Calculations on the reaction Ir(CH2CHCH2)2* → Ir(CH2CHCH2)(CH2CHCH)* + H* on Ir(111) with harmonic transition-state theory on optB88-vdW//rev-vdW-DF2 (remark: the same calculation in rev-vdW-DF2 missed its lab check on barriers) yield a log10(k1/s⁻¹), forward step, T = 200 °C of 8.4, a log10(k1/s⁻¹), forward step, T = 300 °C of 9.2, a log10(k1/s⁻¹), forward step, T = 400 °C of 9.7 and a log10 of the reverse reaction rate per site in s⁻¹ at unit coverages and 300 °C of 5.7.
With harmonic transition-state theory on r2SCAN+rVV10//rev-vdW-DF2, we obtain for the reaction Mo((CH3)3CN)(N(CH3)2)* → Mo((CH3)3CN)* + N(CH3)2* on Mo/Si-terminated tetragonal MoSi2(110) (remark: the same calculation in rev-vdW-DF2 missed its lab check on barriers) a log10(k1/s⁻¹), forward step, T = 200 °C of -4.0, a log10(k1/s⁻¹), forward step, T = 300 °C of -1.1, a log10(k1/s⁻¹), forward step, T = 400 °C of 1.0 and a log10 of the reverse reaction rate per site in s⁻¹ at unit coverages and 300 °C of 8.7.
With harmonic transition-state theory on rev-vdW-DF2, we obtain for the reaction RhCl(CO)2* → Rh(CO)2* + Cl* on Rh(211) precovered with 3.7 Si per nm² (1.07 nm² cell) (remark: this method missed its lab check on clean surfaces' barriers; a bond is so stretched that an adsorbate may be little more than its pieces; a ligand is bound by another atom than usual; an adsorbed state may be short-lived; it may split as it lands; no saddle, as the path falls straight to the products; may be too fast, as any rise to the separated fragments isn't counted) a log10(k1/s⁻¹), forward step, T = 200 °C of 12.3, a log10(k1/s⁻¹), forward step, T = 300 °C of 12.2 and a log10(k1/s⁻¹), forward step, T = 400 °C of 12.2.
Calculations on the reaction Ti(CH3CH(CH2)O)(CH3CH(CH3)O)3* → Ti(CH3CH(CH3)O)3* + CH3CH(CH2)O* on Si/Ti-terminated C54-TiSi2(131) (axes a < b < c) with harmonic transition-state theory on optB88-vdW//rev-vdW-DF2 (remark: the same calculation in rev-vdW-DF2 missed its lab check on barriers; the saddle has no imaginary mode on a rigid slab) yield a log10(k1/s⁻¹), forward step, T = 200 °C of 11.8, a log10(k1/s⁻¹), forward step, T = 300 °C of 12.0, a log10(k1/s⁻¹), forward step, T = 400 °C of 12.1 and a log10 of the reverse reaction rate per site in s⁻¹ at unit coverages and 300 °C of -1.6.
Calculations on the reaction SiH4* → SiH3* + H* on Si-terminated PtSi(011) (axes b < a < c) precovered with 3.8 CH2CHCH2 per nm² (A = 1.58 nm²) with harmonic transition-state theory on RPBE//rev-vdW-DF2 (remark: the barrier may be too low, as DFT didn't follow the whole path; the reactant is unbound in this method, so this means little) yield a log10(k1/s⁻¹), forward step, T = 200 °C of -0.8, a log10(k1/s⁻¹), forward step, T = 300 °C of 1.1 and a log10(k1/s⁻¹), forward step, T = 400 °C of 2.5.
Calculations on the reaction AlCl3* → AlCl2* + Cl* on Al/Sc-terminated Al3Sc(111) precovered with 2.5 acac per nm² (2.03 nm² cell, acac: acetylacetonate) with harmonic transition-state theory on RPBE//rev-vdW-DF2 (remark: the layer rearranges into a higher form than its reference, and a lower one may exist; the barrier may be too high, as the path starts above the reactants' lowest state; may be too fast, as any rise to the separated fragments isn't counted) yield a log10(k1/s⁻¹), forward step, T = 200 °C of 11.3, a log10(k1/s⁻¹), forward step, T = 300 °C of 11.5 and a log10(k1/s⁻¹), forward step, T = 400 °C of 11.6.
Calculations on the elementary step RuF5(ads) + H(ads) → RuF4(ads) + HF(ads) on Al-terminated RuAl(100) at a precoverage of 14.9 H nm⁻² (A = 1.07 nm²) with harmonic transition-state theory on rev-vdW-DF2 (remark: this method missed its lab check on clean surfaces' barriers; the layer rearranges into a higher form than its reference, and a lower one may exist; only an estimate, as no saddle converged; may be too fast, as any rise to the separated fragments isn't counted) yield a log10 of the site-normalized forward rate constant in s⁻¹ at unit coverages, 200 °C of -15.8, a log10 of the site-normalized forward rate constant in s⁻¹ at unit coverages, 300 °C of -10.7 and a log10 of the site-normalized forward rate constant in s⁻¹ at unit coverages, 400 °C of -7.1.
Calculations on the reaction Ni(acac)2* → Ni(acac)* + acac* on Al/Ni-terminated NiAl(110) precovered with 1.2 acac per nm² (1.64 nm² cell, acac: acetylacetonate) with harmonic transition-state theory on r2SCAN+rVV10//rev-vdW-DF2 (remark: the same calculation in rev-vdW-DF2 missed its lab check on clean surfaces' barriers; the barrier may be far too high, as the path may not begin at the reactant's lowest pose; the path may rise further; only an estimate, as no saddle converged; may be too fast, as any rise to the separated fragments isn't counted) yield a log10(k1/s⁻¹), forward step, T = 200 °C of 5.2, a log10(k1/s⁻¹), forward step, T = 300 °C of 6.8, a log10(k1/s⁻¹), forward step, T = 400 °C of 7.9 and a log10 of the probability of reaction per impinging gas molecule at 300 °C, provided the layer does not block it of 0.0.
With harmonic transition-state theory on r2SCAN+rVV10//rev-vdW-DF2, we obtain for the reaction CH3CH2I* → CH2CH2I* + H* on Ru(0001) precovered with 0.6 cymene per nm² (1.59 nm² cell, cymene: p-cymene) (remark: the same calculation in rev-vdW-DF2 missed its lab check on clean surfaces' barriers; the saddle is mainly another motion than the bond's breaking; may be too fast, as any rise to the separated fragments isn't counted; a reactant or product has no intact minimum; further bonds break past the saddle) a log10(k1/s⁻¹), forward step, T = 200 °C of 11.3, a log10(k1/s⁻¹), forward step, T = 300 °C of 11.6 and a log10(k1/s⁻¹), forward step, T = 400 °C of 11.9.
With harmonic transition-state theory on rev-vdW-DF2, we obtain for the reaction Zr(C2H5)Cp2Cl* → Zr(C2H4)Cp2Cl* + H* on Al-terminated D023-ZrAl3(110) (remark: this method missed its lab check on barriers) a log10(k1/s⁻¹), forward step, T = 200 °C of 3.6, a log10(k1/s⁻¹), forward step, T = 300 °C of 5.0, a log10(k1/s⁻¹), forward step, T = 400 °C of 6.1 and a log10 of the reverse reaction rate per site in s⁻¹ at unit coverages and 300 °C of 4.0.
Calculations on the elementary step SiCl4* → SiCl3* + Cl* on the Ni/Si-terminated NiSi(111) surface precovered by 1.9 Me-amd nm⁻² (1.54 nm² cell, Me-amd: N,N'-dimethylacetamidinate) with harmonic transition-state theory on optB88-vdW//rev-vdW-DF2 (remark: the same calculation in rev-vdW-DF2 missed its lab check on clean surfaces' barriers; the search may have missed a lower arrangement of the layer; the saddle is mainly another motion than the bond's breaking; may be too fast, as any rise to the separated fragments isn't counted) yield a log10(k1/s⁻¹), forward step, T = 200 °C of 6.3, a log10(k1/s⁻¹), forward step, T = 300 °C of 7.4, a log10(k1/s⁻¹), forward step, T = 400 °C of 8.2 and a log10 of the probability of reaction per impinging gas molecule at 300 °C, provided the layer does not block it of -2.5.
Calculations on H transfer to the surface (SiH4* → SiH3* + H*) on the Si-terminated NiSi2(111) slab with a preadsorbed Cl layer of 9.5 atoms nm⁻² (A = 1.15 nm²) with harmonic transition-state theory on RPBE//rev-vdW-DF2 (remark: the surface itself rearranges; the layer rearranges into a higher form than its reference, and a lower one may exist) yield a log10(k1/s⁻¹), forward step, T = 200 °C of -15.0, a log10(k1/s⁻¹), forward step, T = 300 °C of -10.6, a log10(k1/s⁻¹), forward step, T = 400 °C of -7.5, a log10 of the reverse reaction rate per site in s⁻¹ at unit coverages and 300 °C of 5.0 and a log10 of the probability of reaction per impinging gas molecule at 300 °C, provided the layer does not block it of -24.7.